Simulation summary

Crystal & Space group & Case & Method & Remark & ¹⁷⁷Hf isotropic hyperfine parameter a$_{iso}$ [MHz] & ¹⁷⁷Hf dipolar HFC A$_{dip}$ (A∥ = A$_{iso}$ + 2A_dip) [MHz] \\
\hline
monoclinic hafnia & P2$_1$/c & nitrogen atom occupying an oxygen lattice site next to a titanium atom occupying a hafnium lattice site ($\mathrm{N_{O}}$–$\mathrm{Ti_{Hf}}$), charge +2, spin 1/2, on the O site with 3 Hf at a mean 2.08 Å, about C1 symmetry, nucleus: Hf with 7 O at 2.02 to 2.25 Å, 3.04 Å from the atom with the most spin & PBEsol on HSE06 geometries & hardly checked against measurements for such a metal; the isotropic part lacks core polarization & 32.9 & 3.30 \\